Simulation summary

Formula	Symmetry	Case	Theory	Remark	Result
EuAcAl3O7	P21	-	r²SCAN+U	-	Curie temperature (Tc) 0.37 K; molecular-field ordering temperature 0.94 K; asymptotic Curie temperature 0.94 K; spin-wave bandwidth 0.14 meV; quadratic spin-wave dispersion coefficient 0.14 meV Å²; exchange stiffness A 0.00 pJ/m
Sc3IrGa5	P-62m	-	r2SCAN meta-GGA	-	Ir quadrupolar coupling constant CQ (absolute value) 81.4 MHz; highest nuclear quadrupole resonance frequency of iridium 40.7 MHz
luzonite-type In0.25Ga0.75As	-	As vacancy	HSE06 hybrid DFT	-	(+/0) defect level above the top of the valence band 0.73 eV; (+/0) defect level below the bottom of the conduction band 0.26 eV; (0/-) defect level above the top of the valence band 0.79 eV; (0/-) defect level below the bottom of the conduction band 0.21 eV
3R-CaSi2	-	-	HSE06 + SOC	-	intrinsic Seebeck coefficient at room temperature with DOS scattering 37 μV K⁻¹; intrinsic Seebeck coefficient at 600 K with DOS scattering 80 μV K⁻¹; intrinsic Seebeck coefficient at 900 K with DOS scattering 79 μV K⁻¹
benitoite-type BaSi4O9	-	Cl replacing O, crystallographic site 12l, frac. coords. 0.11 0.44 0.11, growth regime where the defect forms most easily	r²SCAN with HSE06 band edges	-	energy of formation for net charge +1 with the electron chemical potential at the VBM -0.77 eV
Fe6Ni5Zn	Cmmm	-	r²SCAN + SOC	-	MAE/V 0.39 MJ/m³; magnetocrystalline anisotropy energy 0.030 meV per magnetic atom; magnetocrystalline anisotropy field μ₀H_A 0.56 T; magnetic hardness parameter κ 0.40; theoretical (BH)_max 524 kJ/m³
Sr2IrPt3Sn4	P-4m2	193Ir Mössbauer effect	r2SCAN meta-GGA	-	quadrupolar splitting for Ir -1.00 mm/s; EFG Vzz (Ir) -6.50 ×10²¹ V/m²; EFG asymmetry parameter η at the Ir site 0.00
Ca2ZnP2	Cmc21	-	r²SCAN + SOC	-	Seebeck tensor component Scc at 600 K without doping -171 μV K⁻¹
CsBrCl	I4/mmm	-	r²SCAN+rVV10 shifted to the HSE06 gap	-	Abbe's number 6.9
Sr3(BO3)P	P63/mmc	B vacancy	HSE06 hybrid DFT	further charges may be stable	(+/-) defect level above the top of the valence band 0.45 eV; (-/2-) defect level above the top of the valence band 1.28 eV
ScAuGaAl	Pmmm	-	r2SCAN meta-GGA	-	EFG Vzz (Au) -5.83 ×10²¹ V/m²; EFG asymmetry parameter η at the Au site 0.39
Ni3Mn2V(PO4)6	P1	-	r²SCAN+U	-	depth of the other spin channel's band edge below the valence band maximum 0.17 eV; opposite-spin conduction band edge above the CBM 1.17 eV
Ba12As5N2	C2/m	-	r²SCAN+rVV10	-	calculated Eg^dir 0.25 eV
SrN	C2/m	-	r2SCAN meta-GGA	-	vibrational contribution to the free energy at 298 K 5 meV per atom
CaLa3Ir	P21	193Ir Mössbauer spectrum	r2SCAN meta-GGA	-	quadrupolar splitting for Ir 4.26 mm/s; EFG Vzz (Ir) 25.4 ×10²¹ V/m²; EFG asymmetry parameter η at the Ir site 0.73
Rh2(SO4)3	R-3	T = 600 K	r2SCAN meta-GGA	-	median phonon MFP for thermal transport 6.7 nm; median relaxation time τ of the heat carriers 2.4 ps
ordered La2In0.5Ga0.5	C2/m	-	r2SCAN meta-GGA	-	Ga quadrupolar coupling constant CQ (absolute value) 20.5 MHz; highest nuclear quadrupole resonance frequency of gallium 10.8 MHz
W deposited on In2AsP(110)	-	-	r²SCAN with HSE06 band edges	this method failed a lab check: a barrier's change between two contacts on one III–V crystal; this method failed a lab check: a barrier's change between two nitrides or other such compounds on Si or Ge	electron Schottky barrier -0.15 eV; hole Schottky barrier 0.90 eV
SrPd2AuGe	P4/nmm	197Au Mössbauer spectrum	r2SCAN meta-GGA	-	quadrupolar splitting for Au -2.61 mm/s; EFG Vzz (Au) -24.6 ×10²¹ V/m²; EFG asymmetry parameter η at the Au site 0.00
TiSnSe	P4/nmm	-	r2SCAN meta-GGA	-	elastic anisotropy index Aᵁ 1.9
Y3GeN	Cmcm	-	r2SCAN meta-GGA	-	N quadrupolar coupling constant CQ (absolute value) 0.388 MHz; highest nuclear quadrupole resonance frequency of nitrogen 0.375 MHz
Ca2Si5N8	Cc	-	r2SCAN meta-GGA	signs depend on the cell's orientation	second-order NLO tensor element d13 0.27 pm/V
Ca2Cu3AuGe4	P-4m2	-	r2SCAN meta-GGA	-	Au quadrupolar coupling constant CQ (absolute value) 41.6 MHz; highest nuclear quadrupole resonance frequency of gold 20.8 MHz
Ba5Sn2Sb	I4/mcm	-	r2SCAN meta-GGA	-	closest Sn–Sn contact distance 3.00 Å; minimum Ba–Sn interatomic distance 3.61 Å; minimum Ba–Sb interatomic distance 3.80 Å
TiHg2Cd	P4/mmm	-	r²SCAN + SOC	-	orbital moment μL of Ti for spins parallel to the c axis -0.088 μ_B; orbital moment μL of Hg for spins parallel to the c axis 0.010 μ_B; Ti orbital moment for magnetization along [110] -0.120 μ_B; Hg orbital moment for magnetization along [110] 0.007 μ_B
RbLuO2	R-3m	native Lu interstitial, in the growth limit that most favours this defect	r²SCAN with HSE06 band edges	further charges may be stable	ΔHf (EF = E_VBM + Eg/2) 5.27 eV
CoIr2Te6	C2/m	-	r2SCAN meta-GGA	-	Ir quadrupolar coupling constant CQ (absolute value) 186 MHz; highest nuclear quadrupole resonance frequency of iridium 106 MHz
Fe2Pt8In	C2/m	-	r2SCAN meta-GGA	-	EFG asymmetry parameter η at the Fe site 0.18
cubic ZnAl2O4(111) on top of orthorhombic ScAlN2(100) [wurtzite (11-20)]	-	-	r²SCAN+rVV10	-	separation work 2.57 J/m2; interfacial dipole 2.22 eV
KMnCl3	Pnma	-	r²SCAN + SOC	-	orbital moment μL of Mn for spins parallel to the c axis 0.005 μ_B; local orbital moment on Mn for spin quantisation along the a axis 0.005 μ_B
I4mm Pb2ZrTiO6(100) [perovskite (110)] on Pnma LaLuO3(100)	-	-	r²SCAN+rVV10 with HSE06 band edges	this method missed its lab check	Ec(Pb2ZrTiO6) - Ec(LaLuO3) -2.71 eV
Mg3MnO4	Pm-3m	-	r2SCAN meta-GGA	-	fastest spin-wave speed 15 km/s